Calculated properties

Task: estimate the GGA-PBEsol result for a neutral Si vacancy (site 5 of 6) in TiPt3Si6 (P3m1) (30-atom cell, from the pure elements).
Answer: defect formation energy 1.34 eV

Q: What does r²SCAN give for the neutral zirconium vacancy (V_Zr) (next to 1 Hf, 12 Zn and 3 Zr) in Zn8NbZr2Hf (Cm) (36-site supercell, all Δμ = 0 relative to the elemental phases)?
A: The defect formation energy is 1.64 eV.